DFT results

| Compound | Space group | Method | Lowest optical phonon at the zone centre (negative if imaginary) [cm⁻¹] |
|---|---|---|---|
| Au2PdAg | F-43m | PBEsol | 109.4 |
| Ir2NiRuAl4 | Cmmm | SevenNet-0 (machine-learned potential) | 76.95 |
| Ni3Cu3Sn2 | Pmm2 | PET-OMat-S (machine-learned potential) | 90.95 |
| Na4PtO4 | I4/m | SevenNet-0 (machine-learned potential) | 105.8 |